At the r2SCAN+U level, ZnMn2GeO6 (space group R3) shows a field gradient Vzz (Zn) of 4.68 ×10²¹ V/m², a field gradient's asymmetry (Zn) of 0.00, a quadrupole coupling size (Zn) of 13.8 MHz, a highest NQR line (Zn) of 4.14 MHz, a field gradient Vzz (Ge) of 1.73 ×10²¹ V/m² and a field gradient's asymmetry (Ge) of 0.00.

According to DFT-r2SCAN, Ga1 La1 Pd1 (space group P-62m, No. 189) has a field gradient Vzz (La) of 12.0 ×10²¹ V/m², a field gradient's asymmetry (La) of 0.51, a quadrupole coupling size (La) of 59.8 MHz, a highest NQR line (La) of 12.5 MHz, a field gradient Vzz (Ga) of -4.06 ×10²¹ V/m² and a field gradient's asymmetry (Ga) of 0.07.

At the r2SCAN+rVV10 level, Bi2 Cu2 O4 Sc1 Te2 (space group I4/mmm, No. 139) shows a field gradient Vzz (O) of 4.75 ×10²¹ V/m², a field gradient's asymmetry (O) of 0.82, a quadrupole coupling size (O) of 2.94 MHz, a highest NQR line (O) of 0.800 MHz, a field gradient Vzz (Te) of -0.76 ×10²¹ V/m² and a field gradient's asymmetry (Te) of 0.00.

According to r2SCAN+U+rVV10, Br8 Co2 Fr3 (space group R-3m, No. 166) has a field gradient Vzz (Co) of 0.23 ×10²¹ V/m², a field gradient's asymmetry (Co) of 0.00, a quadrupole coupling size (Co) of 2.31 MHz and a highest NQR line (Co) of 0.495 MHz.